compound & case & method & remark & static k value perpendicular to the c-axis at fixed strain & ε33^S (static) \\
\hline
wurtzite ZnO with Cd on 8.33% of the cation sites & (0001) film at -2% biaxial strain, one quasi-random Zn44Cd4O48 cell & r²SCAN+rVV10 & not checked against measurements & 8.81 & 9.46 \\